Simulation summary

[r2SCAN+rVV10] BiMg₂AlTe₂ (P3m1): bulk modulus B_0 = 41 GPa
[r2SCAN, from the optical spectrum] YScTe₂ (R3̄m): free-carrier plasma energy = 4.98 eV
[PBEsol, with HSE06's band energies] GaSiAsSe (P-3m1): acoustic-phonon contribution to the hole resistivity, to the nearest 5% = 15 %, hole momentum relaxation time = 50 fs, μ_h along c (tetragonal, trigonal or hexagonal) = 540 cm2/V·s, hole mobility along the highest-mobility axis (full matrix elements) = 540 cm2/V·s, magnitude of the thermoelectric power α for hole doping of 10¹⁸ cm⁻³ within that model = 360 uV/K, hole DOS effective mass from the HSE06 band structure = 0.49 m_0
[r2SCAN+U] Mg₈Ni₃O₁₂ (P3₁12): E_f = -2.40 eV atom⁻¹
[r2SCAN+rVV10, for the best-conducting or the mean polarisation] Bi₁₇Te₂ (R3̄m) (remark: above a zero of ε1 at 0.52 eV that is too damped to count): lowest plasmon energy for the electric field along the most conductive direction or averaged over directions = 13.85 eV
[HSEsol] Ta2O3Cl3 (Ibam): E_f = -2.25 eV atom⁻¹
[r2SCAN meta-GGA] Li₂Zn₂InGaP₄ (Pmm2): bulk modulus B_0 = 72 GPa
[r2SCAN meta-GGA] silicon sesquioxide(0001) surface (P6̄2c): E_surf = 1.67 J/m^2